compound & space group & case & theory & result \\
\hline
γ-copper monoiodide & - & +2% (111) biaxial strain, out-of-plane dimension fixed & PET-MAD-S 1.6 (machine-learned potential) & energy relative to the unstrained structure 6.897 meV/atom; average in-plane stress (tensile positive) 1.933 GPa \\
TiVSi4 & Amm2 & - & PET-OMat-S (machine-learned potential) & E_form -0.43 eV per atom \\
In3AlP4 & P-43m & -2.4% biaxial strain in the (001) plane & SevenNet-0 (machine-learned potential) & volume 24.3 A^3/atom \\
L11 NiCu & R-3m & - & SevenNet-l3i5 (machine-learned potential) & E_form 0.01 eV per atom \\